DFT results

r²SCAN gives delafossite LuAgO2 (space group R-3m) (temperature: 100) a κ_L along c at 100 K (r2SCAN-BTE) of 74.50 W m⁻¹ K⁻¹.